Cs4F2ICl (space group P4/mnc) by DFT (r2SCAN) (remark: doubtful: it includes the strain energy of another functional's geometry) => energy relative to the P4/m order 13.21 meV/atom